MnZrNbN2 [P4/nmm, No. 129], double counting: following, bands: pbesol, kelvin: 600 by PBEsol+DMFT at 600 K, paramagnetic => charge gap of the paramagnetic DMFT solution 0.0 eV, DMFT persistent local moment 2.50 Bohr magnetons, DMFT instantaneous local magnetic moment 3.01 Bohr magnetons